{"formula": "Mg4Ag2Cu intermetallic", "sg": "R-3m, rhombohedral", "case": "substitutional aluminum impurity at the magnesium site (11-fold site), sublattice concentration 1/16", "xc": "HSE", "substitution energy [eV]": 0.0}
{"formula": "LaRh4In6 intermetallic", "sg": "I-42m, tetragonal", "case": "(100) surface plane, 10.3 Å thick film", "xc": "BEEF-vdW", "WF [eV]": 4.2}
{"formula": "NaCaP", "sg": "F-43m", "xc": "r2SCAN+D3(BJ)", "electron band mass [mₑ]": 0.66}
{"formula": "ScVPd14", "sg": "P4/mmm", "case": "neutral Pd vacancy (site 1 of 5), 32-atom cell, from the pure elements", "xc": "r²SCAN", "energy of formation [eV]": 1.5}
{"formula": "Ta2PtPd4", "sg": "C2/m", "case": "(100) surface, 13.3 Å film", "xc": "HSE", "WF [eV]": 4.5}
{"formula": "Na2Li2ZrS3O", "sg": "Cm", "xc": "HSE", "formation energy per atom [eV/atom]": -1.7}
{"formula": "MgRh4Zn2In intermetallic", "sg": "P4/mmm, tetragonal", "case": "neutral antisite indium on the zinc sublattice (site 2 of 2), calculated in a cell of 32 atoms", "xc": "r²SCAN", "density of electronic states g(E) within roughly 0.4 eV on either side of the Fermi level [states/eV per atom]": 0.434}
{"formula": "zirconium niobium telluride (ZrNbTe4)", "sg": "C2/m, monoclinic", "case": "atomically thin sheet, 1L", "xc": "rVV10", "cleavage energy [J m-2]": 0.5}
{"formula": "tantalum niobium molybdenum phosphide (TaNbMo5P7)", "sg": "P3m1, trigonal", "case": "substitutional arsenic impurity at the phosphorus site (site 2 of 7), sublattice concentration 1/21", "xc": "mBEEF", "density of electronic states g(E) within roughly 0.4 eV on either side of the Fermi level [states/eV per atom]": 0.422}
{"formula": "francium sodium thallium chloride (Fr2NaTlCl6)", "sg": "Fm-3m, cubic", "case": "neutral antisite sodium on the thallium sublattice, 40 atoms per supercell, pure elements as reference", "xc": "HSE", "remark": "doubtful: it includes the strain energy of another functional's geometry", "energy of formation [eV]": 2.8}
{"formula": "Ti2Pd9Al", "sg": "P4/mmm", "case": "Ga substituting for Al, 1 in 4", "xc": "r²SCAN", "substitution energy [eV]": 0.6}
{"formula": "copper manganese selenide (Cu4MnSe4)", "sg": "I-42m, tetragonal", "xc": "TM", "density of electronic states g(E) within roughly 0.4 eV on either side of the Fermi level [states/eV per atom]": 0.474, "spin polarization P close to the Fermi level [%]": 49.60, "largest local magnetic moment (spin contribution) [Bohr magnetons]": 3.537}
{"formula": "HfPtGe", "sg": "Pnma", "xc": "HSE", "theoretical highest occupied to lowest unoccupied eigenvalue gap [eV]": 0.000}
{"formula": "ordered Mg0.25Cd0.5Zn0.25Te0.25S0.75", "sg": "Cm, monoclinic", "xc": "PET-OMAD-S (machine-learned potential)", "arithmetic mean of the Voigt and Reuss shear moduli [GPa]": 18.23, "E_VRH [GPa]": 49.28, "highest zone-center phonon frequency of the computed cell [cm^-1]": 324.2, "excess enthalpy over a mechanical mixture of P-42m MgCd2ZnTe4 and P-42m MgCd2ZnS4 [meV atom⁻¹]": 34.42, "νH": 0.352, "isotropic aggregate VP [km/s]": 4.210}
{"formula": "CdAlSbTe", "sg": "R3m", "case": "Ag substituting for Cd, 1 in 7", "xc": "r²SCAN", "unit-cell parameter a [Å]": 4.447, "c [Å]": 22.24, "⟨dNN⟩ (dopant site, 4-fold coordination) [Å]": 2.753, "ΔV/V (per-atom volumes) [%]": -0.775}
{"formula": "lanthanum lutetium aluminum oxide (LaLu2AlO6)", "sg": "Pmn21, orthorhombic", "case": "(010) surface plane, 11.1 Å thick film", "xc": "r2SCAN+D3(BJ)", "IP [eV]": 4.9}
{"formula": "ordered Mg0.75Zn0.25SiN2", "sg": "P1, triclinic", "case": "substitutional oxygen impurity at the nitrogen site (site 2 of 8), with 6.25% oxygen", "xc": "r²SCAN", "unit-cell parameter a [Å]": 4.993, "lattice parameter b [Å]": 5.262, "c [Å]": 6.480, "⟨dNN⟩ (dopant site, 2-fold coordination) [Å]": 1.727, "ΔV/V (per-atom volumes) [%]": 1.283}
{"formula": "zirconium gallium nitride (Zr2GaN)", "sg": "R3m, rhombohedral", "case": "neutral nitrogen vacancy, calculated in a cell of 28 atoms", "xc": "r²SCAN", "density of electronic states g(E) within roughly 0.4 eV on either side of the Fermi level [states/eV per atom]": 0.509}
{"formula": "Rh3Pt7 intermetallic", "sg": "C2/m, monoclinic", "case": "(100) surface plane, 13.7 Å thick film", "xc": "GGA-PBEsol", "WF [eV]": 5.0}
{"formula": "Zr2NiAu3Al2 intermetallic", "sg": "P3m1, trigonal", "case": "neutral carbon in an interstitial position, calculated in a cell of 32 atoms", "xc": "r2SCAN-L", "density of electronic states g(E) within roughly 0.4 eV on either side of the Fermi level [states/eV per atom]": 0.422}
{"formula": "copper cobalt bromide (Cu2CoBr4)", "sg": "I-42m, tetragonal", "case": "(101) surface plane, 9.9 Å thick film", "xc": "r²SCAN", "IP [eV]": 5.7}
{"formula": "Al2BP2As", "sg": "P3m1, trigonal", "case": "neutral boron vacancy, 54 atoms per supercell, pure elements as reference", "xc": "r2SCAN+D3(BJ)-ATM", "energy of formation [eV]": 2.0}
{"formula": "TaNb2MoC2", "sg": "P3m1", "case": "Zr substituting for Ta, 1 in 4", "xc": "TM", "density of electronic states g(E) within roughly 0.4 eV on either side of the Fermi level [states/eV per atom]": 0.408}
{"formula": "calcium chromium oxide (Ca2Cr3O8)", "sg": "C2/m, monoclinic", "case": "neutral calcium vacancy, calculated in a cell of 26 atoms", "xc": "r²SCAN", "average outward displacement of the defect's nearest neighbors [Å]": 0.126, "largest displacement of a host atom [Å]": 0.246}
{"formula": "Cd2MgSTe2", "sg": "Cm, monoclinic", "case": "substitutional iodine impurity at the tellurium site (next to 2 Cd and 2 Mg), sublattice concentration 1/12", "xc": "r²SCAN", "unit-cell parameter a [Å]": 14.70, "lattice parameter b [Å]": 4.508, "c [Å]": 6.269, "⟨dNN⟩ (dopant site, 4-fold coordination) [Å]": 3.056, "ΔV/V (per-atom volumes) [%]": 1.378}
{"formula": "NbPd intermetallic", "sg": "C2/m, monoclinic", "xc": "HSE", "remark": "doubtful: it includes the strain energy of another functional's geometry", "formation energy per atom [eV/atom]": -0.3}
{"formula": "BaZn2Al5 intermetallic", "sg": "Immm, orthorhombic", "xc": "GGA-PBEsol", "formation energy per atom [eV/atom]": -0.2}
{"formula": "Hf3ZnGa3", "sg": "C2/m", "case": "(001) surface, 12.3 Å film", "xc": "WC", "remark": "doubtful: it includes the strain energy of another functional's geometry", "surface energy per unit area [J m-2]": 2.2}
{"formula": "W3NbS7Se", "sg": "Cm, monoclinic", "case": "substitutional chlorine impurity at the sulfur site (site 4 of 7), sublattice concentration 1/14", "xc": "rVV10", "substitution energy [eV]": -0.3}
{"formula": "Hf3Ir3GaGe2", "sg": "P-62m", "case": "(10-10) surface, 22.5 Å film", "xc": "r²SCAN", "mean NN distance [Å]": 2.597, "z_max − z_min of the slab's atomic positions [Å]": 21.43, "shortest interatomic distance [Å]": 2.466}
{"formula": "InSbSe3", "case": "substitutional lead impurity at the indium site in a sheet, with 25% lead", "xc": "r²SCAN", "remark": "doubtful: the moment doesn't fit the electron count, so bands are partly filled on this k-mesh", "total spin magnetic moment of the cell [Bohr magnetons]": 0.778, "largest local magnetic moment (spin contribution) [Bohr magnetons]": 0.095}
{"formula": "Ca2Pt2In", "sg": "C2/c", "case": "(010) surface, 11.3 Å film", "xc": "HISS", "remark": "doubtful: it includes the strain energy of another functional's geometry", "surface energy per unit area [J m-2]": 1.0}